Simulation summary

CCSD(T)//ωB97X-D3(BJ) predicts that gaseous VHEt3 (name: triethylhydridovanadium) (remark: not checked against measurements) has an IP_vert of 7.11 eV, an adiabatic ionization energy (AIE) including structural rearrangement of the cation of 5.68 eV, a vertical EA of 0.98 eV, an adiabatic electron affinity of 1.56 eV and a VDE (anion) of 1.91 eV.
CCSD(T)//ωB97X-D3(BJ) gives gaseous BMe2(OPh) (name: dimethyl(phenoxy)borane) (remark: not checked against measurements) an IP_vert of 8.95 eV and an adiabatic ionisation potential (AIP) of 8.46 eV.
PBE0-D3(BJ)//ωB97X-D3(BJ) predicts that gaseous TiCl3(hmds) (name: (bis(trimethylsilyl)amido)trichlorotitanium) (remark: not checked against measurements) has an IP_vert of 9.13 eV, an adiabatic ionisation potential (AIP) of 8.65 eV, a vertical EA of 1.63 eV, an adiabatic electron affinity of 2.36 eV and a VDE (anion) of 2.90 eV.
B2GP-PLYP-D3(BJ)//ωB97X-D3(BJ) predicts that gaseous YCp2(SiH3) (name: bis(cyclopentadienyl)(silyl)yttrium) (remark: not checked against measurements) has an IP_vert of 7.55 eV, an adiabatic ionization energy (AIE) including structural rearrangement of the cation of 6.89 eV, a vertical EA of 0.41 eV, an adiabatic electron affinity of 0.58 eV and a VDE (anion) of 0.64 eV.
CCSD(T)//ωB97X-D3(BJ) predicts that gaseous SbH(tBu)2 (name: bis(tert-butyl)hydridoantimony) (remark: not checked against measurements) has an IP_vert of 8.05 eV and an adiabatic ionisation potential (AIP) of 7.60 eV.
CCSD(T)//ωB97X-D3(BJ) predicts that gaseous AlMe3(NMe3) (name: trimethyl(trimethylamine)aluminium) (remark: not checked against measurements) has an IP_vert of 8.97 eV and an adiabatic ionisation potential (AIP) of 7.89 eV.
CCSD(T)//ωB97X-D3(BJ) predicts that gaseous P(SMe)3 (name: tris(methanethiolato)phosphine) (remark: not checked against measurements) has an IP_vert of 8.39 eV, an adiabatic ionisation potential (AIP) of 7.84 eV, an adiabatic electron affinity of 0.16 eV and a VDE (anion) of 1.54 eV.
B2GP-PLYP-D3(BJ)//ωB97X-D3(BJ) gives gaseous GeF(hmds) (name: (bis(trimethylsilyl)amido)fluorogermanium) (remark: not checked against measurements) an IP_vert of 9.28 eV, an adiabatic ionisation potential (AIP) of 8.47 eV, a vertical EA of 0.19 eV, an adiabatic electron affinity of 0.63 eV and a VDE (anion) of 1.18 eV.
CCSD(T)//ωB97X-D3(BJ) predicts that gaseous HfCl4(C2H4) (name: tetrachloro(ethylene)hafnium) (remark: not checked against measurements) has an IP_vert of 11.05 eV, a vertical EA of 0.62 eV, an adiabatic electron affinity of 1.95 eV and a VDE (anion) of 3.21 eV.
ωB97M-V//ωB97X-D3(BJ) gives gaseous CrCp(CO)(NO) (name: carbonyl(cyclopentadienyl)(nitrosyl)chromium) (remark: not checked against measurements; spin-contaminated) an IP_vert of 7.38 eV, a vertical EA of 0.73 eV, an adiabatic electron affinity of 1.01 eV and a VDE (anion) of 1.29 eV.
ωB97M-V//ωB97X-D3(BJ) gives gaseous MgCp(tBu) (name: (tert-butyl)(cyclopentadienyl)magnesium) (remark: not checked against measurements) an IP_vert of 7.76 eV and an adiabatic ionisation potential (AIP) of 6.99 eV.